First-principles data

When IrRhY2 [No. 225] is calculated with PBEsol, the density of states within about 0.2 eV of the Fermi energy is 0.416 states/eV per atom, the average Fermi velocity is 4.630 10⁵ m/s, the polarization-averaged intraband plasma energy is 3.908 eV and the orientationally averaged ρλ figure of merit is 18.62 10⁻¹⁶ Ω m². We ran HSE06 on Mo3Nb4Ni [No. 47] and found that its density of states within about 0.2 eV of the Fermi energy is 0.667 states/eV per atom. When Ge3MoSiTi [No. 5] (-0.75% biaxial strain in the (010) plane) is calculated with optB88-vdW, the density of states within about 0.2 eV of the Fermi energy is 0.430 states/eV per atom, the E_strain is 1.350 meV/atom and the average in-plane stress (tensile positive) is -2.171 GPa. When Co2Pt2CuAl [P4mm] is calculated with OFR2, the density of states within about 0.2 eV of the Fermi energy is 0.717 states/eV per atom, the spin polarization around the Fermi energy is -40.01 % and the max. atomic spin moment ms is 1.949 μ_B. We ran LDA on AsCdNZr [No. 166] and found that its density of states within about 0.2 eV of the Fermi energy is 0.194 states/eV per atom. When C3Nb2Ti2 [No. 139] (on the lattice of Ti2W2C3) is calculated with vdW-DF-cx, the density of states within about 0.2 eV of the Fermi energy is 0.566 states/eV per atom. When RuW2AlN4 [P3m1] is calculated with mBEEF, the density of states within about 0.2 eV of the Fermi energy is 0.531 states/eV per atom. We ran PBEsol on CoGeN2 [No. 194] and found that its density of states within about 0.2 eV of the Fermi energy is 0.810 states/eV per atom, its Voigt–Reuss–Hill shear modulus is 83.59 GPa, its Young's modulus E in the Hill approximation is 221.2 GPa, its C11 is 263.7 GPa, its C12 is 153.7 GPa and its C13 is 150.3 GPa. We ran LDA+U+SOC on CaLaPd2Sb2 [No. 164] and found that its density of states within about 0.2 eV of the Fermi energy is 0.543 states/eV per atom. When MoSi2-type Ti2Pd [I4/mmm] (-0.75% uniaxial strain along [100]) is calculated with PBEsol+SOC, the density of states within about 0.2 eV of the Fermi energy is 0.655 states/eV per atom and the average Fermi velocity is 3.959 10⁵ m/s. We ran r²SCAN on A15 AuV3 and found that its density of states within about 0.2 eV of the Fermi energy is 1.627 states/eV per atom. We ran HSE12 on PdTi2V3 [No. 166] and found that its density of states within about 0.2 eV of the Fermi energy is 0.496 states/eV per atom. We ran rMS-RPBEl on Au3InSc4 [No. 166] and found that its density of states within about 0.2 eV of the Fermi energy is 0.656 states/eV per atom. We ran HSE06 on Ga2MgSrZn [No. 119] (at 4 GPa) and found that its density of states within about 0.2 eV of the Fermi energy is 0.367 states/eV per atom. We ran r²SCAN on AgInSn [No. 38] and found that its density of states within about 0.2 eV of the Fermi energy is 0.377 states/eV per atom, its average Fermi velocity is 10.31 10⁵ m/s, its polarization-averaged intraband plasma energy is 7.858 eV and its orientationally averaged ρλ figure of merit is 10.22 10⁻¹⁶ Ω m². We ran MS0 on LiNi [No. 166] (on the lattice of MgNi) and found that its density of states within about 0.2 eV of the Fermi energy is 0.394 states/eV per atom, its spin polarization around the Fermi energy is -30.93 % and its max. atomic spin moment ms is 0.787 μ_B. When TaPt [Cmcm] is calculated with HSE06, the density of states within about 0.2 eV of the Fermi energy is 0.508 states/eV per atom and the average Fermi velocity is 4.300 10⁵ m/s. When CuHfZn2 [No. 216] is calculated with HSE12, the density of states within about 0.2 eV of the Fermi energy is 0.254 states/eV per atom, the average Fermi velocity is 9.361 10⁵ m/s, the Voigt–Reuss–Hill shear modulus is 46.61 GPa, the Young's modulus E in the Hill approximation is 123.5 GPa, the C11 is 151.9 GPa and the C12 is 99.73 GPa. We ran optB88-vdW on HfMoSe2Te2 [P-6m2] and found that its density of states within about 0.2 eV of the Fermi energy is 0.410 states/eV per atom. When Al3CoGe2Sc3 [No. 189] (+1% biaxial strain in the (10-10) plane) is calculated with LDA, the density of states within about 0.2 eV of the Fermi energy is 0.322 states/eV per atom, the E_strain is 2.541 meV/atom and the average in-plane stress (tensile positive) is 2.447 GPa. We ran r²SCAN on A15 Mo3Ga [Pm-3n] and found that its density of states within about 0.2 eV of the Fermi energy is 0.430 states/eV per atom. When Al2GaZn2 [No. 10] is calculated with HSE06, the density of states within about 0.2 eV of the Fermi energy is 0.305 states/eV per atom. We ran LDA on ordered ScP0.25Sb0.75 [No. 65] and found that its density of states within about 0.2 eV of the Fermi energy is 0.194 states/eV per atom. We ran TM on BaCuSn3 [No. 107] and found that its density of states within about 0.2 eV of the Fermi energy is 0.258 states/eV per atom.